crystal  space group  system  method  d(N–Mo) at the defect [angstrom]
bixbyite In$_{2}$O$_{3}$  Ia$\bar{3}$  Mo–N complex ($\mathrm{Mo_{In}}$–$\mathrm{N_{O}}$), charge +1, C1 symmetry  RPBE at r2SCAN's lattice  1.792